Computed values

| crystal | space group | case | method | calculated electronic band gap [eV] |
|---|---|---|---|---|
| Hf₃Se₂ | I4/mmm, No. 139 | - | rVV10 | 0.0 |
| ZrMo₃C₂N₂ | Pmmm, No. 47 | on the lattice of ZrNb3C2N2 | DFT-HSE06 | 0.0 |
| Sr₂BiNbO₆ | R-3, No. 148 | - | HLE17 | 2.4 |
| Nb5VSn2 | P-4m2 | - | DFT-HSE06 | 0.0 |